compound, space group, system, theory, largest long-lived d-shell local moment in the paramagnetic state [Bohr magnetons], largest instantaneous d-electron local moment [Bohr magnetons]
Hf₂CrSi₂ (hafnium chromium silicide), "P4/mbm, tetragonal", "(100) surface plane, 16.0 Å film", PBEsol+DMFT, 2.843, 3.276